Computed values

| formula | space group | method | magnitude of CQ(Cr) [MHz] | highest-frequency Cr NQR line [MHz] | tin electric field gradient (Vzz) [×10²¹ V/m²] | (Vxx − Vyy)/Vzz at the Sn site |
|---|---|---|---|---|---|---|
| ZnCrSnSe4 | Imma | r²SCAN | 1.61 | 0.852 | -1.74 | 0.10 |